{"compound": "one He atom on free-standing monolayer 1H-WS2 with two S vacancies, one in each face and as close as they can be", "system": "at the transition state for permeation", "method": "r2SCAN+rVV10", "remark": "bonds of the sheet break open; within the noise", "real wavenumber along the path with the sheet held still [cm-1]": 61}